When conduction electrons in RhLaTeO6 (space group P-31c) is calculated with r2SCAN with spin–orbit coupling, the Seebeck coefficient S at T = 600 K and doping concentration 1e+18 cm⁻³ is -795 μV K⁻¹, the Seebeck coefficient S at T = 600 K and doping concentration 1e+19 cm⁻³ is -597 μV K⁻¹, the Seebeck coefficient S at T = 600 K and doping concentration 1e+20 cm⁻³ is -398 μV K⁻¹ and the Seebeck coefficient S at T = 600 K and doping concentration 1e+21 cm⁻³ is -197 μV K⁻¹.

When MoPt2-type Pt2V is calculated with DFT-r2SCAN, the percent change in lattice parameter a per 1% change in volume is 0.34, the per cent change in b-axis length for a unit-cell volume change of 1 per cent is 0.32 and the percentage change in lattice constant c for a volume change of 1% is 0.34.

We ran DFT-r2SCAN on Mg3PdO8B2 (space group C2/m) and found that its volume is 9.7 Å³/atom.

When BiSr3As (space group Pmmn) is calculated with HSE06 with spin–orbit coupling, the intrinsic σ/τ at 600 K is 0.00056 ×10¹⁸ per Ω m s and the intrinsic σ/τ at 900 K is 0.020 ×10¹⁸ per Ω m s.